Simulation summary

## rhombohedral CsClF₆ [R3̄], +1.6% biaxial strain in the (0001) plane, other dimensions held
r2SCAN+D3(BJ)-ATM results
energy relative to the unstrained cell: 1.031 meV/atom
mean in-plane stress, positive in tension: 0.556 GPa

## CuPt-ordered Ga₂PAs [R3m], +0.5% biaxial strain in the (0001) plane
PBEsol results
energy relative to the unstrained cell: 0.406 meV/atom
mean in-plane stress, positive in tension: 0.866 GPa

## trigonal ScGa₂AlN₄ [P3m1], -4.5% biaxial strain in the (0001) plane
r2SCAN results
energy relative to the unstrained cell: 61.75 meV/atom
mean in-plane stress, positive in tension: -19.55 GPa

## wurtzite MgTe [P6₃mc], +1.5% shear strain between [11-20] and [1-100]
MACE-MPA-0 (machine-learned potential) results
energy relative to the unstrained cell: 0.270 meV/atom
shear stress: 0.168 GPa

## rhombohedral LiSc₂TaO₆ [R3], +2.25% biaxial strain in the (0001) plane
PBEsol results
energy relative to the unstrained cell: 10.99 meV/atom
mean in-plane stress, positive in tension: 6.702 GPa

## orthorhombic Ag₂O₃ [Fdd2], -1.5% uniaxial strain along [001]
r2SCAN results
energy relative to the unstrained cell: 0.346 meV/atom
uniaxial stress, positive in tension: -0.597 GPa

## zinc-blende BeTe, +1.12% shear strain between [110] and [001]
PBEsol results
energy relative to the unstrained cell: 0.433 meV/atom
shear stress: 0.563 GPa

## rhombohedral HfS₂ [R3̄m], +1% uniaxial strain along [0001]
r2SCAN+D3(BJ) results
energy relative to the unstrained cell: 0.144 meV/atom
uniaxial stress, positive in tension: 0.315 GPa

## trigonal B₃P₂Sb [P3m1], +1.5% biaxial strain in the (0001) plane, other dimensions held
AM05 results
energy relative to the unstrained cell: 6.630 meV/atom
mean in-plane stress, positive in tension: 5.128 GPa

## monoclinic SrCaAl₂Si₂O₈F₂ [C2], -2.25% biaxial strain in the (010) plane
PBEsol results
energy relative to the unstrained cell: 9.426 meV/atom
mean in-plane stress, positive in tension: -6.262 GPa

## Na2PbHgCl6 [R3], +0.75% uniaxial strain along [1-100]
LDA results
energy relative to the unstrained cell: 0.065 meV/atom
uniaxial stress, positive in tension: 0.110 GPa

## stannite-type Cu₂HgSiTe₄, -0.8% uniaxial strain along [100]
r2SCAN results
energy relative to the unstrained cell: 0.235 meV/atom
uniaxial stress, positive in tension: -0.336 GPa

## monoclinic Cu₂HgGeS₂Te₂ [C2], -1% biaxial strain in the (010) plane
LDA results
energy relative to the unstrained cell: 1.109 meV/atom
mean in-plane stress, positive in tension: -0.755 GPa

## trigonal MgZnO₂ [P3̄m1], +1% uniaxial strain along [0001], other dimensions held
PBEsol results
energy relative to the unstrained cell: 0.827 meV/atom
uniaxial stress, positive in tension: 3.196 GPa

## tetragonal Be₂SeTe [I4̄2d], +2.25% biaxial strain in the (100) plane
GFN1-xTB (tight binding) results
energy relative to the unstrained cell: 9.023 meV/atom
mean in-plane stress, positive in tension: 3.253 GPa

## Au4H4SeS3 [Cm], -2.4% biaxial strain in the (100) plane, other dimensions held
r2SCAN+D3(BJ)-ATM results
energy relative to the unstrained cell: 3.468 meV/atom
mean in-plane stress, positive in tension: -1.325 GPa

## hexagonal KInO₂ [P6₃/mmc], -1% biaxial strain in the (11-20) plane
PBEsol results
energy relative to the unstrained cell: 1.664 meV/atom
mean in-plane stress, positive in tension: -1.876 GPa

## Cu2O [Pn-3m], -1.5% biaxial strain in the (111) plane
rigid-ion Morse (force field) results
energy relative to the unstrained cell: 1.555 meV/atom
mean in-plane stress, positive in tension: -1.200 GPa

## monoclinic HfSn₂S₅Se [Cm], -1.5% uniaxial strain along [001]
PET-MAD-S 1.6+D3(BJ) (machine-learned potential) results
energy relative to the unstrained cell: 0.575 meV/atom
uniaxial stress, positive in tension: -0.550 GPa

## fluorite-type PtAl2 [Fm-3m], -3.6% uniaxial strain along [001], other dimensions held
PET-OMAD-S (machine-learned potential) results
energy relative to the unstrained cell: 13.10 meV/atom
uniaxial stress, positive in tension: -6.850 GPa

## rhombohedral VPbO₂ [R3̄m], +3% uniaxial strain along [1-100], other dimensions held
r2SCAN results
remark: doubtful
energy relative to the unstrained cell: -10.67 meV/atom

## rhombohedral Sr₃CuAg₂As₃ [R32], -3% biaxial strain in the (10-10) plane, other dimensions held
PET-OMAD-S (machine-learned potential) results
energy relative to the unstrained cell: 18.62 meV/atom
mean in-plane stress, positive in tension: -4.478 GPa

## monoclinic CuNbO₃ [C2/m], +2.4% biaxial strain in the (001) plane, other dimensions held
PBEsol results
energy relative to the unstrained cell: 6.065 meV/atom
mean in-plane stress, positive in tension: 3.059 GPa

## 2H-WS2 [P63/mmc], +1% uniaxial strain along [1-100]
rev-vdW-DF2 results
energy relative to the unstrained cell: 1.132 meV/atom
uniaxial stress, positive in tension: 2.232 GPa

## rhombohedral Cd₄HgS₃Te₂ [R3m], +4.5% shear strain between [11-20] and [1-100]
Stillinger-Weber (force field) results
energy relative to the unstrained cell: 4.511 meV/atom
shear stress: 1.148 GPa

## Sn2SiGe5 [Cm], +2% biaxial strain in the (001) plane
PET-MAD-S 1.6 (machine-learned potential) results
energy relative to the unstrained cell: 6.595 meV/atom
mean in-plane stress, positive in tension: 2.050 GPa

## Y2PdAg [P4/mmm], -1% biaxial strain in the (110) plane
optB88-vdW results
energy relative to the unstrained cell: 1.842 meV/atom
mean in-plane stress, positive in tension: -1.208 GPa

## hexagonal WN₂ [P6̄m2], -1.2% biaxial strain in the (10-10) plane
PBEsol results
energy relative to the unstrained cell: 7.771 meV/atom
mean in-plane stress, positive in tension: -11.20 GPa

## tetragonal BaMn₂Sb₂ [I4/mmm], +3% uniaxial strain along [100]
MACE-MPA-0 (machine-learned potential) results
remark: not the ground state
energy relative to the unstrained cell: 3.895 meV/atom
uniaxial stress, positive in tension: 1.609 GPa

## monoclinic Zn₂CdHgS₃Se [Pm], +2.4% biaxial strain in the (001) plane, other dimensions held
PET-OMAD-S (machine-learned potential) results
energy relative to the unstrained cell: 11.22 meV/atom
mean in-plane stress, positive in tension: 3.130 GPa

## A15 Nb₃Au, +1% biaxial strain in the (110) plane
PET-MAD-S 1.6 (machine-learned potential) results
energy relative to the unstrained cell: 1.588 meV/atom
mean in-plane stress, positive in tension: 1.488 GPa

## TiGeSi2O8 [Immm], +0.8% biaxial strain in the (001) plane
r2SCAN+D3(BJ) results
energy relative to the unstrained cell: 2.841 meV/atom
mean in-plane stress, positive in tension: 6.392 GPa